Simulation summary

Task: estimate the r²SCAN with spin–orbit coupling result for AlSb.
Answer: Seebeck coefficient at zero doping and T = 600 K -110 μV K⁻¹

Q: What does r2SCAN meta-GGA give for the 197Au Mössbauer spectrum of La2Pt3Au4 (Fmmm)?
A: The electric quadrupole splitting at the gold nucleus is -2.63 mm/s, the principal component of the electric field gradient at the gold site is -22.4 ×10²¹ V/m² and the electric field gradient asymmetry η at the gold nucleus is 0.82.

Task: estimate the r²SCAN with HSE06 band edges result for the CuTe/GaN(0001) interface (remark: this method failed its lab check).
Answer: n-type barrier height 0.47 eV and p-type barrier height 2.68 eV

Task: estimate the r²SCAN+U shifted to the HSE06 gap result for orthorhombic Sr₃LaFe₂O₈ (Amm2).
Answer: index of refraction n for 589 nm light 1.40

Q: What does r²SCAN with spin–orbit coupling give for p-type transport in hexagonal LuAl₃C₃ (P6₃/mmc) (remark: The undoped crystal's own electrons and holes change the coefficient by 10 μV/K or more up to 10¹⁹ per cm³ at 600 K and up to 10²⁰ at 900 K, and the second set's often at heavier doping and lower temperature too. Those values, of which some even have their sign reversed, hang on the gap, and on giving electrons and holes the same relaxation time. r2SCAN usually makes a gap too narrow. HSE06 gives these bands a gap of 0.70 eV)?
A: The Seebeck coefficient (1e+19 cm⁻³ doping, 900 K) is 16 μV K⁻¹.

Q: What does HSE06 with spin–orbit coupling give for p-type transport in orthorhombic Cs₂TeOF₄ (Cmcm) (remark: The holes are so heavy that they may hop rather than move in bands, which the calculation assumes)?
A: The Seebeck coefficient (1e+18 cm⁻³ doping, 300 K) is 811 μV K⁻¹, the Seebeck coefficient (1e+19 cm⁻³ doping, 300 K) is 612 μV K⁻¹, the Seebeck coefficient (1e+20 cm⁻³ doping, 300 K) is 414 μV K⁻¹ and the Seebeck coefficient (1e+21 cm⁻³ doping, 300 K) is 212 μV K⁻¹.

Q: What does GW (G₀W₀@r²SCAN) give for Hf2TiNi4Sb4 (I-42m)?
A: The computed minimum direct energy gap is 1.04 eV, the QP renormalization factor Z_VBM is 0.75, the CBM quasiparticle weight Z is 0.72, the computed band gap in the presence of spin-orbit coupling is 0.80 eV and the computed spin-orbit-corrected direct band-gap energy is 1.04 eV.

Q: What does r²SCAN with spin–orbit coupling give for TaCo4Al3 (I4/mmm)?
A: The MAE per unit volume is 0.36 MJ/m³, the MAE is 0.055 meV per magnetic atom, the magnetocrystalline anisotropy field μ₀H_A is 3.3 T, the hardness parameter κ is 2.46 and the theoretical limit of the magnetic energy product (BH)_max is 15 kJ/m³.

Task: estimate the r²SCAN with spin–orbit coupling result for hexagonal V₄C₃S (P6₃/mmc).
Answer: MAE per unit volume 0.0074 MJ/m³ and MAE 0.0019 meV per magnetic atom

Q: What does GW (G₀W₀@r²SCAN) give for HfTiO4 (I-4m2)?
A: The computed energy gap is 3.80 eV.
As measured, HfTiO4 (orthorhombic, Pbcn) has an optical gap of 3.42 eV (film, annealed, indirect allowed transition, XPS Hf:Ti 0.38:0.62, optical absorption).

Q: What does r2SCAN meta-GGA give for cubic Zr₄IrAu (F4̄3m)?
A: The principal component of the electric field gradient at the iridium site is 39.2 ×10²¹ V/m², the electric field gradient asymmetry η at the iridium nucleus is 0.00, the magnitude of the Ir quadrupole coupling constant is 773 MHz, the highest pure quadrupole resonance frequency of iridium is 387 MHz, the principal component of the electric field gradient at the gold site is 14.2 ×10²¹ V/m² and the electric field gradient asymmetry η at the gold nucleus is 0.00.

Q: What does r²SCAN with HSE06 band edges give for Sb vacancy in Ba2ScSbO6 (Fm-3m)?
A: The no. of unpaired e⁻ (charge +3) is 2.

Task: estimate the r²SCAN with spin–orbit coupling result for tetragonal CaCrFeC₂ (I4̄m2).
Answer: MAE per unit volume 0.49 MJ/m³ and MAE 0.096 meV per magnetic atom

Q: What does r²SCAN+rVV10 shifted to the HSE06 gap give for monoclinic Sr₄RhBr₅ (C2/m)?
A: The coefficient of direct absorption for 589 nm light is 12 per μm.

Task: estimate the r2SCAN meta-GGA result for NaTeF6 (P312).
Answer: hole effective mass mh* in the (001) plane 7.0 m_e and c-axis hole effective mass 10 m_e

Q: What does r²SCAN+rVV10 with HSE06 band edges give for NiSb₂(110)/Bi₂Se₃O₁₀(100) (remark: this method failed a lab check: a barrier's change between two metals on one substrate)?
A: The n-type barrier height is 1.64 eV.